tetragonal rutile SnO2, substitutional vanadium on the Sn site, charge 0, spin 1/2, about D2h symmetry, nucleus: O with 3 Sn at 2.05 to 2.06 Å, 3.63 Å from the atom with the most spin, mean of 4 alike
functional: PBEsol on HSE06 geometries
isotropic hyperfine parameter a for ¹⁷O: -0.78 MHz
¹⁷O dipolar hyperfine coupling T (A∥ = a_iso + 2T): -0.12 MHz
eQV_zz/h at the ¹⁷O nucleus: 6.62 MHz
Voronoi atomic spin population ρ: 0.000 electrons

F-decorated V_O near the interface between the (001) face of monoclinic HfO2 and amorphous SiO2, at a depth of 0.2 Å in monoclinic HfO2 from interface 1
functional: HISS
remark: one site in one model; the defect moves or rebonds away from this site; includes a wider rearrangement of the stack; its depth differs with its charge; not checked against measurements
binding energy of F relative to a free F atom (positive if bound), charge state +1 before and after binding: 7.20 eV
binding energy of F relative to a free F atom (positive if bound), charge state -1 before and after binding: 6.34 eV
binding energy (positive if bound) relative to a free F atom (Fermi level at the VBM of monoclinic HfO2): 0.13 eV
binding energy (positive if bound) relative to a free F atom (Fermi level at mid-gap of monoclinic HfO2): 3.38 eV
binding energy (positive if bound) relative to a free F atom (Fermi level at the CBM of monoclinic HfO2): 6.12 eV